Computed values

Calculations on AlGaPbBr<sub>6</sub> in R3 with LDA (remark: doubtful: it includes the strain energy of another functional's geometry) yield a ΔE<sub>mix</sub> vs. R3 Ga<sub>2</sub>PbBr<sub>6</sub> and R3 Al<sub>2</sub>PbBr<sub>6</sub> of -15.66 meV per atom.